When carbon diffusion via vacancies in C (Fd-3m) (path: the easiest) is calculated with r²SCAN on a learned potential's paths, the diffusion barrier is 2.83 eV.
We ran r²SCAN+rVV10 on a randomly mixed alloy of Zr0.476Ti0.524Te2 (P-3m1) and found that its mean first-shell distance R for Zr–Te pairs is 2.89 angstrom and its mean first-shell distance R for Ti–Te pairs is 2.79 angstrom.
We ran DFT (r2SCAN) on GeHfMn (11-21) (P-62m) (MnGe termination above Hf) and found that its E_vac − EF is 4.22 eV.
When a lead dopant on a bismuth site in BiSb3Se6 (P21/m) (in the growth that favours it most) is calculated with r²SCAN+rVV10 with HSE06 band edges, the defect formation energy at the valence band maximum (q = +1) is 0.46 eV, the defect formation energy at the valence band maximum (q = 0) is 0.16 eV and the defect formation energy at the valence band maximum (q = -1) is 0.16 eV.
We ran hybrid DFT (HSE06) on a pair made of an arsenic vacancy defect and a tellurium dopant on an arsenic site in zincblende AsGa (remark: the host may rearrange around Te_As–v_As(0); Te_As–v_As can rearrange into a lower defect; v_As can rearrange into a lower defect) and found that its binding energy of the complex (energy released on pairing) for Te_As^{+1} + Vac_As^{-1} → (Te_As-Vac_As)^{0} is 0.63 eV.
We ran hybrid DFT (HSE06) on a sulfur dopant on a nitrogen site in CaN2Si (Pbca) (site 8c at 0.15 0.72 0.04) and found that its charge-state transition level (+1/-1) referenced to the VBM is 3.97 eV and its charge-state transition level (+1/-1) under the CBM is 0.78 eV.
When BiNbTi2 (1 0 0) (P4/mmm) (half a layer of NbBi termination above 2 Ti) is calculated with DFT (r2SCAN), the E_vac − EF is 4.00 eV.
We ran DFT (r2SCAN) on Ca3CoIrO6 (10-11) (R-3c) (Ca termination above O, from the bulk band edges) and found that its EA is 3.53 eV.
We ran DFT (r2SCAN) on melilite-type Ba2Ge2MgO7 (1 0 0) (O termination above Ba) and found that its energy of filled surface states above the top of the valence band is 1.04 eV and its direction-averaged surface stress (tensile positive) is 0.3 N/m.
We ran r²SCAN with HSE06 band edges on an aluminum vacancy defect in AlGaSe6Zn3 (R3) and found that its charge-state transition level (-2/-3) referenced to the VBM is 1.73 eV and its charge-state transition level (-2/-3) under the CBM is 0.85 eV.
When interstitial P in CuPt-ordered Ga2AsP (R3m) is calculated with r²SCAN with HSE06 band edges, the no. of unpaired electrons for defect charge +1 is 0.00, the no. of unpaired electrons for defect charge 0 is 1 and the no. of unpaired electrons for defect charge -1 is 0.00.
When Se3Zr (0 1 0) (Cmcm) (2 Se termination above Zr, from the bulk band edges) is calculated with r²SCAN+rVV10, the EA is 5.02 eV.
When a (1 0 0) slab of krauskopfite (BaSi2O4(OH)2·2H2O) (H (out of OH) termination above half a layer of O2H2, H, O (out of OH) and O) is calculated with DFT (r2SCAN), the energy separation of unfilled surface states below the conduction-band bottom is 0.44 eV and the direction-averaged surface stress (tensile positive) is 0.5 N/m.
We ran r²SCAN+rVV10 with HSE06 band edges on a sulfur dopant on a selenium site in In4Se3 (Pnnm) (site 4g at 0.35 0.1 0, in the growth that favours it most) and found that its defect formation energy at the valence band maximum (q = 0) is 0.06 eV.
We ran r²SCAN with HSE06 band edges on an oxygen vacancy defect in AsBiCa2O6 (Cmc21) (site 8b at 0.15 0.5 0.75) (remark: further charges may be stable) and found that its zero-phonon energy for hole capture at a centre of charge 0 is 2.34 eV, its lattice reorganization energy λ (h⁺ capture, initial q = 0) is 0.91 eV, its average phonon energy for hole capture in charge state 0 is 44 meV, its HR factor S, lower limit (h⁺ capture, charge state 0) is 20.7, its ΔEb (classical, nonradiative hole capture, q = 0) is 0.56 eV and its photoluminescence peak energy for radiative recombination of a valence-band hole with the defect in charge state 0 is 1.43 eV.
We ran hybrid DFT (HSE06) on InTe (C2/m) and found that its theoretical monolayer band gap is 2.15 eV.